Simulation summary

TiWS2Te2 in P-6m2 | r²SCAN+rVV10 (remark: without LO-TO splitting) | top zone-centre optical mode 369 1/cm
TlCdFI<sub>2</sub> in P2<sub>1</sub>/m, no. 11 | r²SCAN+rVV10 (remark: doubtful: it relaxed to a cell whose proportions differ from the given one's by over 8%; without LO-TO splitting) | top zone-centre optical mode 309 1/cm
Co<sub>4</sub>N in Pm-3m, no. 221, uniaxial strain ∥ [111]: +2% | r2SCAN (remark: without LO-TO splitting) | top zone-centre optical mode 669 1/cm
Co2N in Pnnm, +2.4% biaxial strain in the (001) plane | HSE06 (remark: without LO-TO splitting) | top zone-centre optical mode 621 1/cm
Ra<sub>2</sub>AuInO<sub>4</sub> in P4/mmm, no. 123, under biaxial strain of -0.75% in the (110) plane | PET-MAD-S 1.6 (machine-learned potential) (remark: without LO-TO splitting) | top zone-centre optical mode 600 1/cm
LaAuIn<sub>2</sub>Si in Imm2, no. 44 | r2SCAN (remark: without LO-TO splitting) | top zone-centre optical mode 323 1/cm
Nb<sub>5</sub>Zn in P-62m, no. 189 | r2SCAN (remark: without LO-TO splitting) | top zone-centre optical mode 231 1/cm
HgZn<sub>3</sub>Se<sub>2</sub>Te<sub>2</sub> in P3m1, no. 156, uniaxial strain ∥ [11-20]: +3% | r2SCAN (remark: without LO-TO splitting) | top zone-centre optical mode 215 1/cm